Computed values

monoammonium phosphate (I-42d)
functional: r2SCAN
magnetic moment: 0.0 μB per atom

MnCoAl5 (P4/mmm)
functional: PBEsol
magnetic moment: 0.4 μB per atom

Fe8Co2Ge (C2/m)
functional: r2SCAN
magnetic moment: 2.3 μB per atom

MoAlB MAB phase (Cmcm)
functional: r2SCAN
magnetic moment: 0.0 μB per atom